r2SCAN+rVV10 on rescaled PBEsol geometries gives the solute element Mo at the (111)-oriented free surface of copper (Fm-3m) (unreconstructed stepped (332) slab, type-B close-packed step edge with a triangular microfacet, terraces 11.7 Å across, terrace-adsorbed Mo, 7.6 Å of step per adatom) (remark: relaxed with another moment than this method's; a lower electronic state may be missing) a magnetic moment of Mo of 3.6 μB.
r2SCAN+rVV10 on rescaled PBEsol geometries predicts that the solute element Mo at the (0001)-oriented free surface of ruthenium (P63/mmc) (substitutional Mo on a top-layer Ru site at the bottom of the B-type step (close-packed, triangular microfacet), one every 8.1 Å along the step, unreconstructed stepped (01-19) surface with alternating A/B steps and terraces averaging 10.5 Å wide) has a magnetic moment of Mo of 0.0 μB.